Computed values

## Pr2Rh5B4 (space group Fmmm, #69)
DFT (r2SCAN) results
incompressibility: 191 GPa

## IrPt2 (space group P-3m1, #164), O in an interstitial position
DFT (r2SCAN) results
binding energy for single-O insertion: -0.66 eV
relaxation volume of one O interstitial: 11.9 Å3
change in total magnetization of the cell upon insertion of one O atom: 0.00 μB

## Ca2AuN(010) (space group Cmcm, #63)
DFT (r2SCAN) results
work function Φ: 3.96 eV

## RbFe2P2 (space group I4/mmm), interstitial Cu
DFT (r2SCAN) results
remark: may include the filling of a band
binding energy for single-Cu insertion: -1.26 eV

## La2GaGe2 (space group Immm, #71)
r²SCAN+rVV10 results
V/N: 24.4 Å³ per atom

## Ga2AlN3(010) (space group Imm2, #44)
HSE06, as a correction to r²SCAN+rVV10 results
HSE06 depth of the valence band maximum below the vacuum level: 6.67 eV
HSE06 electron affinity of the most stable surface: 2.88 eV

## Li2MgPb (space group Fm-3m)
r²SCAN+rVV10 results
ρ: 5.33 g/cc
E_hull (compound itself excluded from the hull): 32 meV/atom
atomization energy per atom: 2.34 eV per atom
electronic DOS g(EF): 0.21 per eV per atom

## Tm2Ni12As7(21-31) (space group P-6, #174), spin polarization neglected
DFT (r2SCAN) results
remark: perhaps lowered by a distortion
surface energy γ: 1.27 J/m²

## Ho3HfRh4 (space group P4/mmm, #123)
r²SCAN, for its lowest face results
γs: 1.44 J/m²
Φ: 3.73 eV

## ZrNb2Al4 (space group I4/mmm), (112) surface
DFT (r2SCAN) results
work function Φ: 4.18 eV

## RaMg2Pt (space group Cmcm)
r²SCAN+rVV10 results
shear elastic modulus: 22 GPa
modulus of elasticity: 55 GPa

## GdZnGe (space group P63/mmc, #194)
DFT (r2SCAN) results
V/N: 20.6 Å³ per atom

## La8V7WO32(-111) (space group P1, #1)
DFT (r2SCAN) results
surface energy γ: 0.56 J/m²

## Mg4VO5 (space group R-3m, #166)
DFT (r2SCAN) results
V/N: 9.4 Å³ per atom

## Ca2LaIr (space group Pnma)
r²SCAN+rVV10 results
ρ: 5.66 g/cc
E_hull (compound itself excluded from the hull): 24 meV/atom
atomization energy per atom: 4.44 eV per atom
electronic DOS g(EF): 0.59 per eV per atom

## LiHgAsO4 (space group Cmcm, #63)
DFT (r2SCAN) results
incompressibility: 87 GPa

## CaRh3B2 (space group P6/mmm), (10-10) surface, sites: 1
RPA, on RPBE's structures results
E_ads^RPA(CO): -1.82 eV

## PtGa8Ge3Br32 (space group C2/m, #12)
rev-vdW-DF2 results
ρ: 4.10 g/cc
E_hull (compound itself excluded from the hull): 32 meV/atom

## SmRh3Si2 (space group P6/mmm)
DFT (r2SCAN) results
formation energy: -1.09 eV per atom

## LiTa3O8 (space group P21/c, #14)
DFT (r2SCAN) results
high-frequency dielectric constant ε∞ (r2SCAN): 4.67

## Th6Mn23-type Y6Fe23
DFT (r2SCAN) results
formation energy: -0.02 eV per atom

## Sc2Mg2Ni (space group I4/mmm), (001) surface, no spin
r²SCAN+rVV10 results
work function Φ: 3.31 eV

## Be35NbO36 (space group P1, #1)
DFT (r2SCAN) results
V/N: 7.1 Å³ per atom

## Y2Ni2In(100) (space group P4/mbm, #127), spin polarization neglected
DFT (r2SCAN) results
work function Φ: 3.05 eV

## Ni8Pd3As4 (space group Fm-3m, #225), Zn in an interstitial position
DFT (r2SCAN) results
remark: with the framework broken
binding energy for single-Zn insertion: -2.13 eV

## In3AlP4 (space group P-43m), interstitial H
r²SCAN, against HSE06's band edges results
donor level below the CBM: 0.71 eV
energy separation between the deepest defect level and the nearest band edge: 0.71 eV
energy of the defect's acceptor level (E_VBM = 0): 1.30 eV
E_f(H_i⁺, EF = E_VBM): 0.74 eV

## GaS(0001) (space group R-3m, #166)
r²SCAN+rVV10 results
surface energy γ: 0.13 J/m²

## ThRhSn (space group P-62m, #189)
DFT (r2SCAN) results
formation energy: -0.98 eV per atom

## ScPdAg2 (space group I4/mmm, #139)
DFT (r2SCAN) results
ρ: 8.93 g/cc
E_hull (compound itself excluded from the hull): 2 meV/atom
atomization energy per atom: 3.93 eV per atom
electronic DOS g(EF): 0.41 per eV per atom

## Sc2Ru5AlSi2 (space group P4/mbm, #127)
DFT (r2SCAN) results
incompressibility: 197 GPa

## K2NiF4-type Ca2SiO4, Ga in an interstitial position
r²SCAN, against HSE06's band edges results
donor level below the CBM: 1.83 eV
energy of the defect's acceptor level (E_VBM = 0): 4.29 eV
energy separation between the deepest defect level and the nearest band edge: 2.87 eV

## Pb2Ti3O8 (space group C2/m), Al on Ti's site
the study of a defect (r²SCAN+rVV10, against HSE06's band edges) results
dopant formation energy at mid-gap: -0.14 eV